Calculated properties

With r2SCAN+rVV10, we obtain for the reaction O-SiHCl2* + H2O → O-SiCl2(OH)* + H2 (co-reactant's ligand exchange; following O-H* + SiHCl3 → O-SiHCl2* + HCl; the grafted Si is bonded to one O of the surface) on α-cristobalite SiO<sub>2</sub>(101) surface with 4.9 single silanol groups/nm² (1.63 nm² surface cell) a TS bond length of the new Si-O bond of 1.69 Å, a TS bond length of the new H-O bond of 1.06 Å, a H–H separation in the transition state (bond formed in the reaction) of 1.14 Å, a transition-state O-H bond length, shorter of the two bonds broken of 1.11 Å, a transition-state O-H bond length, longer of the two bonds broken of 1.44 Å and a saddle-point distance R(Si···H) of the bond broken in the reaction of 1.61 Å.